First-principles data

At the rev-vdW-DF2//r2SCAN+rVV10 level, (cyclopentadienyl)tris(dimethylamido)hafnium adsorbed on a full inhibitor layer of butanoic acid (bound by nPrCOOH → C4H7O2* + ½ H2; 6.1 per nm²) on pristine Cu(111) (slab cell with a surface area of 1.48 nm²) (remark: not checked against measurements) shows an adsorption energy of the intact molecule, negative when bound of -0.48 eV. According to transition-state theory on rev-vdW-DF2//r2SCAN+rVV10, the reaction Hf(MeCp)2Me2 → Hf(MeCp)Me2* + MeCp* (Hf(MeCp)2Me2 = dimethylbis(methylcyclopentadienyl)hafnium) at a full inhibitor layer of acetic acid (bound by AcOH → C2H3O2* + ½ H2; 7.4 per nm²) on bare W(110) (1.48 nm² cell, gas at 10 Pa) (remark: not checked against measurements; a surface atom is drawn up, over an unknown barrier; from a constrained structure, not a true saddle; its electronic state is in doubt; the final products' energy is unknown; the inhibitors move aside, over an unknown barrier; with estimated vibrations) has a log10 of the net rate per site in s⁻¹ at 150 °C, for this reaction in the absence of competing ones of -109.7, a log10 of the net rate per site in s⁻¹ at 250 °C, for this reaction in the absence of competing ones of -89.4 and a log10 of the net rate per site in s⁻¹ at 350 °C, for this reaction in the absence of competing ones of -75.5. According to r2SCAN+rVV10, the reaction Hf(NMe2)4 → Hf(NMe2)3* + NMe2* (Hf(NMe2)4 = tetrakis(dimethylamido)hafnium) at a full inhibitor layer of aniline (bound by aniline → C6H6N* + ½ H2; 3.0 per nm²) on pristine Rh(111) (slab cell with a surface area of 0.99 nm²) (remark: not checked against measurements; an unconfirmed saddle; r2SCAN+rVV10's magnetism here may be an artefact; the inhibitors move aside, over an unknown barrier) has a transition-state energy relative to the separated reactants of 0.43 eV, a reaction barrier from the adsorbed state of 1.55 eV and an increase in TS energy caused by the inhibitor, relative to the uninhibited surface, each at its best site of 3.67 eV. According to r2SCAN+rVV10, the reaction N-H* + MoO2Cl2 → N-MoO2Cl* + HCl on aminated (001) surface of monoclinic HfO2 with bridging NH2 and OH densities of 3.8 and 3.8 nm⁻², respectively (slab cell with a surface area of 1.06 nm²) (remark: the slab has a lower form) has a d_TS(H–Cl) of the bond formed in the reaction of 1.38 angstrom, a d_TS(Mo–N) of the bond formed in the reaction of 2.11 angstrom, a N–H separation at the saddle point for the bond that breaks of 1.70 angstrom, a Mo–Cl separation at the saddle point for the bond that breaks of 3.66 angstrom, a lower limit of the transition-state imaginary frequency of 173 1/cm and a zero-point energy correction to the transition-state energy relative to the separated reactants of -0.10 eV. According to transition-state theory on rev-vdW-DF2//r2SCAN+rVV10, the reaction HfCp2Cl2 → C10H9Cl2Hf* + H* (by C-H scission; HfCp2Cl2 = dichlorobis(cyclopentadienyl)hafnium) on bare Co(0001) (0.84 nm² cell, gas at 10 Pa) (remark: this method missed its lab check on sticking probabilities; crowded by its periodic images; the adsorbed molecule has a nearly broken bond; with estimated vibrations) has an Arrhenius activation energy for reaction from the adsorbed state (250 °C) of 0.85 eV and a log k (base 10, k in s⁻¹) for the surface reaction from the adsorbed state at 250 °C of 3.8. According to transition-state theory on ωB97M-V//r2SCAN+rVV10, the reaction O-H* + GaCl3 → O-GaCl2* + HCl at a full inhibitor layer of (dimethylamino)trimethylsilane (bound by SiMe3(NMe2) + H* → SiC3H9* + C2H7N; 2.8 per nm²) on amorphous SiO2 film surface with an areal OH density of 4.1/nm² (10 Pa gas pressure, 1.45 nm² cell) (remark: not checked against measurements; includes a rearrangement of the surface; one patch of a glass that a learned potential made; the slab has a lower form; with estimated vibrations) has a log10 of the net rate per site in s⁻¹ at 150 °C, for this reaction in the absence of competing ones of -1.2, a log10 of the net rate per site in s⁻¹ at 250 °C, for this reaction in the absence of competing ones of -1.1 and a log10 of the net rate per site in s⁻¹ at 350 °C, for this reaction in the absence of competing ones of -1.1. According to transition-state theory on r2SCAN+rVV10, bis(ethylcyclopentadienyl)ruthenium adsorbed on a full inhibitor layer of imidazole (bound by imidazole → C3H3N2* + ½ H2; 3.9 per nm²), less one molecule per cell, on clean (100) surface of TiN (10 Pa gas pressure, 1.78 nm² cell) (remark: not checked against measurements; the inhibitors move aside, over an unknown barrier; with estimated vibrations) has a log10(equilibrium coverage) of the molecularly adsorbed species at 250 °C, as a fraction of sites and with reactions neglected of -0.1. At the ωB97M-V//r2SCAN+rVV10 level, the reaction RuCp2 → Ru(C5H5)* + C5H5* (opening one of the surface's Si-Si bonds; RuCp2 = bis(cyclopentadienyl)ruthenium) on (110) face of silicon in which every outermost atom carries one hydrogen atom (slab cell with a surface area of 1.25 nm²) (remark: not checked against measurements; the product isn't quite the equation's) shows a ΔE_r for forming the adsorbed products from the non-interacting reactants of 1.04 eV. At the optB88-vdW//r2SCAN+rVV10 level, the reaction O-H* + Ru(tmm)(CO)3 → O-Ru(CO)3(tmm·H)* (Ru(tmm)(CO)3 = tricarbonyl(trimethylenemethane)ruthenium) on hexagonal La2O3(0001) surface with a hydroxyl density of 10.0 OH/nm² (slab cell with a surface area of 1.20 nm²) (remark: r2SCAN+rVV10 missed its lab check on barriers; includes a rearrangement of the surface; the saddle may be that of another motion; the slab has a lower form; the surface has many forms, and lower ones may exist) shows a reaction barrier from the adsorbed state of 0.90 eV. According to optB88-vdW//r2SCAN+rVV10, the reaction C3H8N* + H2O → NMe3 + OH* at a full inhibitor layer of trimethylamine (bound by NMe3 → C3H8N* + ½ H2; 3.2 per nm²) on pristine Ru(0001) (slab cell with a surface area of 1.57 nm²) (remark: r2SCAN+rVV10 missed its lab check on layers' densities and losses) has a transition-state energy relative to the separated reactants of 0.41 eV, a ΔE_r for forming the adsorbed products from the non-interacting reactants of -0.49 eV, a reaction energy from the separated reactants to the separated products of 0.36 eV, an overall energy change from isolated reactants to isolated products (with annealing of the surface) of 0.10 eV and an energy of desorption of the volatile product of 0.86 eV. According to transition-state theory on r2SCAN+rVV10, the reaction Hf(NMe2)4 → C8H23HfN4* + H* (by C-H scission, on the surface's metal atoms; Hf(NMe2)4 = tetrakis(dimethylamido)hafnium) at a full inhibitor layer of (dimethylamino)trimethylsilane (bound by SiMe3(NMe2) → SiC3H9* + C2H6N*; 1.1 per nm²) on Mo(110), with half a layer of O in threefold hollows (2×1) (1.82 nm² cell, gas at 10 Pa) (remark: not checked against measurements; the inhibitors move aside, over an unknown barrier; with estimated vibrations) has a log10 of the forward prefactor in s⁻¹ at 250 °C, with the adsorbed state as the initial state of 7.8. According to r2SCAN+rVV10, the reaction [C5H4N]* + Ru(tmm)(CO)3 → [C5H4N]Ru(tmm)(CO)2* + CO (Ru(tmm)(CO)3 = tricarbonyl(trimethylenemethane)ruthenium) at a full inhibitor layer of pyridine (bound by pyridine → C5H4N* + ½ H2; 4.2 per nm²) on bare Pt(111) (1.67 nm² cell) (remark: not checked against measurements; a structure isn't fully relaxed; other bonds change too; the top may be a constrained point on the way into the layer) has a transition-state energy relative to the separated reactants of 2.24 eV. At the rev-vdW-DF2//r2SCAN+rVV10 level, the reaction Hf(NMe2)4 → Hf(NMe2)3* + NMe2* (Hf(NMe2)4 = tetrakis(dimethylamido)hafnium) at a full inhibitor layer of 3-hexyne (bound by hexyne → C6H9* + ½ H2; 3.2 per nm²), less one molecule per cell, on bare cubic TaN(100), distorted (1.54 nm² cell) (remark: not checked against measurements; its electronic state is in doubt; the ideal slab's distortion is peculiar to this cell) shows a ΔE_r for forming the adsorbed products from the non-interacting reactants of 0.16 eV. According to transition-state theory on optB88-vdW//r2SCAN+rVV10, the reaction O-H* + Zr(NMe2)4 → O-Zr(NMe2)3* + HNMe2 (Zr(NMe2)4 = tetrakis(dimethylamido)zirconium) on OH-terminated disordered RuO2 layer on Ru(0001) at 3.8 OH/nm², modelling native ruthenium oxide (10 Pa gas pressure, 1.57 nm² cell) (remark: not checked against measurements; its electronic state is in doubt; one patch of a glass that a learned potential made) has an Arrhenius activation energy of the gaseous product's desorption step, 250 °C of 1.26 eV and a log10 k_des (k_des in s⁻¹) for the gaseous product at 250 °C of 5.8. At the r2SCAN+rVV10 level, the reaction O-H* + RuCpEt(CO)2 → O-RuEt(CO)2* + CpH (RuCpEt(CO)2 = dicarbonyl(cyclopentadienyl)(ethyl)ruthenium) on wz-CoO(0001) with 5.7 bridging OH nm⁻², as a model of the native oxide on cobalt (slab cell with a surface area of 1.40 nm²) shows a newly formed Ru-O bond length in the product of 2.06 angstrom. At the transition-state theory on optB88-vdW//r2SCAN+rVV10 level, the reaction Ru(tmm)(CO)3 → Ru(tmm)(CO)2* + CO* (Ru(tmm)(CO)3 = tricarbonyl(trimethylenemethane)ruthenium) on clean (100) surface of TiC (10 Pa gas pressure, 1.21 nm² cell) (remark: r2SCAN+rVV10 missed its lab check on sticking probabilities; a lower, reacted state exists) shows a log k (base 10, k in s⁻¹) for the surface reaction from the adsorbed state at 250 °C of 5.4. At the r2SCAN+rVV10 level, the reaction Ru(tmm)(CO)3 → Ru(tmm)(CO)2* + CO (Ru(tmm)(CO)3 = tricarbonyl(trimethylenemethane)ruthenium) on 4H-SiC(0001) surface with each outermost Si atom capped by a single H (slab cell with a surface area of 0.98 nm²) (remark: this method missed its lab check on barriers; on the hexagonally stacked one of this polytype's two terraces) shows a reaction barrier from the adsorbed state of 1.95 eV and a transition-state energy relative to the separated reactants of 1.61 eV. According to rev-vdW-DF2//r2SCAN+rVV10, the reaction Ge-H* + MoO2Cl2 → Ge-MoO2Cl* + HCl on Si0.5Ge0.5(100) whose mixed Si-Ge dimers bear OH on Si and H on Ge, on alternating sides of the row (slab cell with a surface area of 1.22 nm²) (remark: r2SCAN+rVV10 missed its lab check on barriers; a lower path may exist; a lower, reacted state exists; one random arrangement of the alloy) has a reaction barrier from the adsorbed state of 1.06 eV.